formula & space group & theory & formation enthalpy [eV/atom] \\
\hline
Ge4S2SeTe & C2/m & r2SCAN & -0.08 \\
NbSiC2 & P3m1 & r2SCAN & -0.03 \\